[r2SCAN0] InAl2GaAs2P2 (Pmm2, no. 25) (remark: doubtful: it includes the strain energy of another functional's geometry): mixing enthalpy with respect to Pmm2 InGa3As2P2 and Pmm2 InAl3As2P2 = -0.838 meV per atom